triclinic C5H4P2O3Se2 (P-1, No. 2) by r2SCAN+D3(BJ) (remark: doubtful) => average electron effective mass 3.00 mₑ